Simulation summary

With r2SCAN meta-GGA, we obtain for the (100) surface of tetragonal NiRhSn4 intermetallic in I422 (no spin) a γ_surf of 0.71 J m-2.
Calculations on the (110) surface of tetragonal AgCd2GaS4 (silver cadmium gallium sulfide) in I-42m with r2SCAN meta-GGA yield a γ_surf of 0.47 J m-2.
Calculations on the (001) surface of Ir3InGa2 in P4/mmm with r2SCAN meta-GGA yield a γ_surf of 1.35 J m-2.
With r2SCAN meta-GGA, we obtain for the (100) surface of UNi4Zn in F-43m a γ_surf of 1.94 J m-2.
With r2SCAN meta-GGA, we obtain for the (010) surface of orthorhombic AlO4Sb in Cmmm a γ_surf of 0.81 J m-2.
Calculations on the (111) surface of cubic CuGa5O8 (copper gallium oxide) in F-43m with r2SCAN+rVV10 yield a γ_surf of 1.26 J m-2.
Calculations on the (010) surface of Ti3PtC in Imma with r2SCAN meta-GGA yield a γ_surf of 2.45 J m-2.
With r2SCAN meta-GGA, we obtain for the (10-11) surface of 1H-AlCaSi in P-6m2 a γ_surf of 0.82 J m-2.
Calculations on the (01-18) surface of La4N3 in R-3m with r2SCAN+rVV10 yield a γ_surf of 0.85 J m-2.
With r2SCAN+rVV10, we obtain for the (110) surface of tetragonal ordered Mg0.25Hg0.25Cd0.5Te in I-42m a γ_surf of 0.36 J m-2.
With r2SCAN+U+rVV10, we obtain for the (021) surface of monoclinic Gd2Mo3O12 a γ_surf of 0.76 J m-2.
With r2SCAN+U, we obtain for the (001) surface of triclinic Mo15O48TeY16 in P-1 a γ_surf of 1.58 J m-2.
With r2SCAN+rVV10, we obtain for the (11-20) surface of rhombohedral CdInPS in R3m a γ_surf of 0.71 J m-2.
Calculations on the (101) surface of monoclinic Ca5ZnO6 (calcium zinc oxide) in C2/m with r2SCAN+rVV10 yield a γ_surf of 0.88 J m-2.
With r2SCAN meta-GGA, we obtain for the (201) surface of monoclinic Ag3BiSe4 (silver bismuth selenide) in C2/m a γ_surf of 0.38 J m-2.
With r2SCAN meta-GGA, we obtain for the (10-10) surface of Zr5CuSb3 in P63/mcm a γ_surf of 1.24 J m-2.